Simulation summary

Q: What does B3LYP-D4/C-PCM give for the fifth intermediate in the aqueous cleavage of the Si-N bond of Si(NH2)3-NHSi(CH3)3 (a cluster model of SiCN) by H3PO4 (3 further explicit waters, etchant at 1 mol/L, associative path; at this point: adduct)?
A: The length of the Si–N bond to the leaving group is 1.704 Å, the d(Si–O) of the new bond is 1.642 Å and the angle θ between the newly formed bond and the bond to the leaving group (LG) is 127 deg.